Crystal	Case	Theory	Remark	Vertical transition energy for radiative electron capture, initial charge state -1 [eV]	Vertical photoionisation energy for electron release from charge state -2 [eV]
monoclinic hafnia	Ag replacing Hf, net spin 0 μB at charge -1 and 1 μB at charge -2	r²SCAN	such energies were too low in their lab check	1.93	3.98